Computed values

Calculations on gallium-site tin (site 1 of 3) in InGa3S4 in P3m1 (1 out of 12) with PBE+D3(BJ) yield a substitution energy of 1.65 eV.
With GGA-PBEsol, we obtain for Ta3NiSi4 in Pm a lattice constant a of 4.892 Å, a lattice constant b of 3.741 Å, a lattice constant c of 6.387 Å and a β of the conventional cell of 100.2 °.